DFT results

amorphous SiO2 slab bearing 4.1 OH per square nanometer of surface, band of the Si-O stretch of OH bonded to Si (mixed with the motion of the slab's own bonds; the lower in wavenumber of 2 such; one mode per cell) at the reacting site before the step O-H* + Si(nPr)Cl3 → O-Si(nPr)Cl2* + HCl, simulation cell of 1.5 nm²
functional: PBEsol
remark: not checked against measurements; one small patch, and a learned potential made the glass; less sure, as it couples to atoms that were held
absolute IR intensity A per cell (E-field perpendicular to the surface): 6.9 km/mol

clean Si(001)-2×1, band of the scissor of PH2 bonded to Si (one mode per cell) at the reacting site after the step PH3(g) → PH2* + H* (at the two atoms of one dimer (bare Si and bare C)), 2.4 nm² cell
functional: r²SCAN+rVV10
remark: not checked against measurements; this method's intensities are noisy on Si and Ge, and weak ones by twofold or more; the product may have lower forms
absolute IR intensity A per cell (E-field perpendicular to the surface): 1.8 km/mol